Calculated properties

| Crystal | System | Method | Remark | Result |
|---|---|---|---|---|
| bare (0001)-oriented cobalt surface | surface Co atom (bonded to 9 Co, and to O of the adsorbate; 0.1 Å above the adsorbate-free surface's top heavy atom; one of 3 alike) beside reacted N2O (split into N2 (on Co) and O (on Co)), coverage = 1.19/nm2 | r²SCAN ΔSCF on r²SCAN+rVV10 geometries | other products may be lower; about the mean of a spin-split line | ΔE_B(Co 2p3/2) relative to the substrate line 0.03 eV; initial-state Co 2p3/2 chemical shift referenced to the substrate signal 0.02 eV; Co 2p3/2 core-level shift from the substrate line (final-state part only) 0.01 eV |
| clean Si-Co-Si trilayer-terminated CoSi2(111) | surface Co atom (bonded to 7 Si, and to Si of the adsorbate; 0.5 Å below the adsorbate-free surface's top heavy atom) beside reacted SiH4 (split into SiH3 (on Co) and H (on Co and Si)), coverage = 0.91/nm2 | PBEsol ΔSCF on r²SCAN+rVV10 geometries | its lab check passed, but had no case like this; other products may be lower | ΔE_B(Co 2p3/2) relative to the substrate line -0.03 eV |